DFT results

We ran transition-state theory on r²SCAN+rVV10 (no better than guessing on published processes) on the initial uptake of MoCl5 after the inhibitor (dimethylamino)dimethyl(octyl)silane (100 Pa; a layer with a one-molecule gap in each cell wherever it stays) on clean W(110) vs. a-Si₃N₄, σ(NH₂) = 4.3 nm⁻², σ(NH) = 4.3 nm⁻² (precursor pressure of 10 Pa) (remark: this method missed its lab check on sticking probabilities; first steps on ideal surfaces, not a film's selectivity; one patch of a glass that a learned potential made; the slab has a lower form; this approach missed its lab check on selectivity; uptake on Si3N4 may be too high; uptake on W(110) may be too high) and found that its log10 of the uptake rate ratio of W(110) to Si₃N₄ at 250 °C is 0.0 and its log10 of the uptake rate ratio of W(110) to Si₃N₄ at 400 °C is 0.1.